Ag4Zn5Ga2 [C2/m]
functional: DFT-r2SCAN
optical reflectivity R at 450 nm: 79 %
optical reflectivity R at 550 nm: 80 %
optical reflectivity R at 633 nm: 81 %
optical reflectivity R at 650 nm: 80 %

K3Cu2MnBr9 [P-3m1]
functional: r²SCAN+U+rVV10
average volume per atom: 27 Å^3/atom

Au10Zn2Bi [Fmmm]
functional: DFT-r2SCAN
electric field gradient Vzz at Zn: 5.47 ×10²¹ V/m²
asymmetry parameter of the electric field gradient at Zn: 0.41
Zn quadrupolar coupling constant CQ (absolute value): 16.1 MHz
highest-frequency Zn NQR line: 4.69 MHz
electric field gradient Vzz at Bi: 22.4 ×10²¹ V/m²
asymmetry parameter of the electric field gradient at Bi: 0.81

Sr2Au2BiSb [P-6m2]
functional: r²SCAN+rVV10
ε′(633 nm): 17
imaginary part of the dielectric function at 633 nm: 24